Computed values

PBEsol gives V$_3$Co$_2$Ir intermetallic in C2/m a cell volume per atom of 12 Å3/atom.